DFT results

## cerium-doped HfO$_{2}$ in the polar Pca2_1 phase, Ce on 12.5% of cation sites, coherent with the (001) plane of the polar phase at 0% biaxial strain, in its own most stable orientation, one SQS supercell (Hf$_{28}$Ce$_{4}$O$_{64}$)
LDA results
remark: not checked against measurements
total energy relative to the ferroelectric orthorhombic (Pca2_1) film: 0.0 meV per formula unit

## P42/nmc tetragonal HfO$_{2}$ containing 6.25% tin on the metal sites, coherent with the (001) plane of the polar phase at 0% biaxial strain, in its own most stable orientation, one SQS supercell (Hf$_{30}$Sn$_{2}$O$_{64}$)
r2SCAN results
remark: the same calculation in r2SCAN+rVV10 missed its lab check; the tetragonal cell is distorted, and is tetragonal only on average
total energy relative to the ferroelectric orthorhombic (Pca2_1) film: 67.1 meV per formula unit

## antipolar Pbca-ZrO$_{2}$ with 6.25% of the host cations replaced by neodymium and 1.56% of the oxygen sites left vacant to compensate, coherent with the (111) plane of the polar phase at -2% biaxial strain, in its own most stable orientation, one SQS supercell (Zr$_{30}$Nd$_{2}$O$_{63}$)
r²SCAN+rVV10 results
remark: not checked against measurements
total energy relative to the ferroelectric orthorhombic (Pca2_1) film: -5.6 meV per formula unit

## tetragonal (P42/nmc) Hf0.5Zr0.5O2 with Sn on 6.25% of the cation sites, clamped to the polar phase's (111) plane at +2% biaxial strain, in its own lowest orientation, one quasi-random Hf15Zr15Sn2O64 cell
r²SCAN+rVV10 results
remark: this method missed its lab check; the tetragonal cell is distorted, and is tetragonal only on average
total energy relative to the ferroelectric orthorhombic (Pca2_1) film: 26.0 meV per formula unit

## polar orthorhombic (Pca21) Hf$_{0.5}$Zr$_{0.5}$O$_{2}$ with La on 6.25% of the cation sites and Ta on 6.25% of the cation sites, coherent with the (001) plane of the polar phase at 0% biaxial strain, in its own most stable orientation, one SQS supercell (Hf$_{14}$Zr$_{14}$La$_{2}$Ta$_{2}$O$_{64}$)
LDA results
remark: not checked against measurements
total energy relative to the ferroelectric orthorhombic (Pca2_1) film: 0.0 meV per formula unit

## nitrogen-doped t-HfO$_{2}$ (P42/nmc), anion-site dopant fraction 3.12%, compensating oxygen-vacancy fraction 1.56% of O sites, coherent with the polar phase's (111) plane at -2% biaxial strain, in its own energetically preferred orientation, Hf$_{32}$O$_{61}$N$_{2}$ simulation cell
HSE06 on r²SCAN+rVV10 geometries results
remark: the same calculation in r2SCAN+rVV10 missed its lab check; the tetragonal cell is distorted, and is tetragonal only on average
total energy relative to the ferroelectric orthorhombic (Pca2_1) film: 15.0 meV per formula unit

## Nd-doped polar orthorhombic HfO$_{2}$ (Pca2₁) with Nd on 6.25% of cation sites and charge-compensating vacancies on 1.56% of O sites, coherent with the (001) plane of the polar phase at 0% biaxial strain, in its own most stable orientation, one SQS supercell (Hf$_{30}$Nd$_{2}$O$_{63}$)
LDA results
remark: not checked against measurements
total energy relative to the ferroelectric orthorhombic (Pca2_1) film: 0.0 meV per formula unit

## monoclinic P21/c HfO$_{2}$ with 12.5% cation-site Sc doping and 3.12% of O sites vacant for charge compensation, coherent with the (001) plane of the polar phase at -2% biaxial strain, in its own most stable orientation, one SQS supercell (Hf$_{28}$Sc$_{4}$O$_{62}$)
PBEsol results
remark: not checked against measurements
total energy relative to the ferroelectric orthorhombic (Pca2_1) film: -40.0 meV per formula unit

## Be-doped polar orthorhombic Hf$_{0.5}$Zr$_{0.5}$O$_{2}$ (Pca2₁) with Be on 3.12% of cation sites and charge-compensating vacancies on 1.56% of O sites, coherent with the (111) plane of the polar phase at -2% biaxial strain, in its own most stable orientation, one SQS supercell (Zr$_{16}$Hf$_{15}$BeO$_{63}$)
r2SCAN results
remark: not checked against measurements
total energy relative to the ferroelectric orthorhombic (Pca2_1) film: 0.0 meV per formula unit

## polar orthorhombic (Pca21) ZrO2, clamped to the polar phase's (101) plane at +2% biaxial strain, in its own lowest orientation
HSE06 on r²SCAN+rVV10 geometries results
remark: not checked against measurements
total energy relative to the ferroelectric orthorhombic (Pca2_1) film: 0.0 meV per formula unit

## cerium-doped Hf$_{0.5}$Zr$_{0.5}$O$_{2}$, monoclinic P21/c polymorph, 6.25% cation-site doping, coherent with the (001) plane of the polar phase at +3% biaxial strain, in its own most stable orientation, one SQS supercell (Hf$_{15}$Zr$_{15}$Ce$_{2}$O$_{64}$)
r2SCAN results
remark: not checked against measurements
total energy relative to the ferroelectric orthorhombic (Pca2_1) film: -102.6 meV per formula unit

## antipolar Pbca-ZrO$_{2}$ with 12.5% of the host cations replaced by scandium and 3.12% of the oxygen sites left vacant to compensate, coherent with the (001) plane of the polar phase at 0% biaxial strain, in its own most stable orientation, one SQS supercell (Zr$_{28}$Sc$_{4}$O$_{62}$)
PBEsol results
remark: not checked against measurements
total energy relative to the ferroelectric orthorhombic (Pca2_1) film: -0.7 meV per formula unit

## antipolar Pbca-ZrO$_{2}$ with 6.25% of the host cations replaced by erbium and 1.56% of the oxygen sites left vacant to compensate, coherent with the (111) plane of the polar phase at +2% biaxial strain, in its own most stable orientation, one SQS supercell (Zr$_{30}$Er$_{2}$O$_{63}$)
HSE06 on r²SCAN+rVV10 geometries results
remark: not checked against measurements
total energy relative to the ferroelectric orthorhombic (Pca2_1) film: 3.4 meV per formula unit

## antipolar Pbca-Hf$_{0.5}$Zr$_{0.5}$O$_{2}$ with 12.5% of the host cations replaced by scandium and 3.12% of the oxygen sites left vacant to compensate, coherent with the (001) plane of the polar phase at -2% biaxial strain, in its own most stable orientation, one SQS supercell (Hf$_{14}$Zr$_{14}$Sc$_{4}$O$_{62}$)
r2SCAN results
remark: not checked against measurements; the polar phase is strongly distorted
total energy relative to the ferroelectric orthorhombic (Pca2_1) film: -34.7 meV per formula unit

## Ca-doped polar orthorhombic ZrO$_{2}$ (Pca2₁) with Ca on 6.25% of cation sites and charge-compensating vacancies on 3.12% of O sites, coherent with the (001) plane of the polar phase at +2% biaxial strain, in its own most stable orientation, one SQS supercell (Zr$_{30}$Ca$_{2}$O$_{62}$)
PBEsol results
remark: not checked against measurements; the polar phase is strongly distorted
total energy relative to the ferroelectric orthorhombic (Pca2_1) film: -17.0 meV per formula unit

## tetragonal (P42/nmc) HfO$_{2}$:La with La at a cation-site fraction of 12.5% and compensating V_O at an O-site fraction of 3.12%, coherent with the (111) plane of the polar phase at 0% biaxial strain, in its own most stable orientation, one SQS supercell (Hf$_{28}$La$_{4}$O$_{62}$)
r2SCAN results
remark: the same calculation in r2SCAN+rVV10 missed its lab check; the tetragonal cell is distorted, and is tetragonal only on average; nearer to cubic than to tetragonal
total energy relative to the ferroelectric orthorhombic (Pca2_1) film: -12.1 meV per formula unit

## sub-stoichiometric Pbcn HfO$_{2}$ with uncompensated vacancies on 3.12% of the O sublattice, coherent with the polar phase's (111) plane at +2% biaxial strain, in its own energetically preferred orientation, Hf$_{32}$O$_{62}$ simulation cell
PBEsol results
remark: not checked against measurements
total energy relative to the ferroelectric orthorhombic (Pca2_1) film: 68.5 meV per formula unit

## tetragonal (P42/nmc) ZrO$_{2}$:Be with Be at a cation-site fraction of 3.12% and compensating V_O at an O-site fraction of 1.56%, coherent with the (111) plane of the polar phase at -2% biaxial strain, in its own most stable orientation, one SQS supercell (Zr$_{31}$BeO$_{63}$)
r²SCAN+rVV10 results
remark: this method missed its lab check
total energy relative to the ferroelectric orthorhombic (Pca2_1) film: -29.5 meV per formula unit

## antipolar Pbca-HfO$_{2}$ with 6.25% of the host cations replaced by lanthanum and 1.56% of the oxygen sites left vacant to compensate, coherent with the (111) plane of the polar phase at +2% biaxial strain, in its own most stable orientation, one SQS supercell (Hf$_{30}$La$_{2}$O$_{63}$)
r²SCAN+rVV10 results
remark: not checked against measurements
total energy relative to the ferroelectric orthorhombic (Pca2_1) film: -14.4 meV per formula unit

## Ga-doped polar orthorhombic Hf$_{0.5}$Zr$_{0.5}$O$_{2}$ (Pca2₁) with Ga on 12.5% of cation sites and charge-compensating vacancies on 3.12% of O sites, coherent with the (111) plane of the polar phase at 0% biaxial strain, in its own most stable orientation, one SQS supercell (Hf$_{14}$Zr$_{14}$Ga$_{4}$O$_{62}$)
PBEsol results
remark: not checked against measurements
total energy relative to the ferroelectric orthorhombic (Pca2_1) film: -2.1 meV per formula unit

## Ce-doped antipolar orthorhombic Pbca Hf$_{0.5}$Zr$_{0.5}$O$_{2}$ with 12.5% of the cation sites occupied by Ce, coherent with the (001) plane of the polar phase at +2% biaxial strain, in its own most stable orientation, one SQS supercell (Hf$_{14}$Zr$_{14}$Ce$_{4}$O$_{64}$)
PBEsol results
remark: not checked against measurements
total energy relative to the ferroelectric orthorhombic (Pca2_1) film: -9.7 meV per formula unit

## m-Hf$_{0.5}$Zr$_{0.5}$O$_{2}$ (space group P21/c) with uncompensated oxygen vacancies at 3.12% of oxygen sites, coherent with the (001) plane of the polar phase at -2% biaxial strain, in its own most stable orientation, one SQS supercell (Hf$_{16}$Zr$_{16}$O$_{62}$)
PBEsol results
remark: not checked against measurements
total energy relative to the ferroelectric orthorhombic (Pca2_1) film: -35.6 meV per formula unit

## La/Ta co-substituted HfO$_{2}$ (monoclinic, P21/c) with cation fractions of 6.25% and 6.25%, respectively, coherent with the (001) plane of the polar phase at +2% biaxial strain, in its own most stable orientation, one SQS supercell (Hf$_{28}$La$_{2}$Ta$_{2}$O$_{64}$)
PBEsol results
remark: not checked against measurements
total energy relative to the ferroelectric orthorhombic (Pca2_1) film: -72.3 meV per formula unit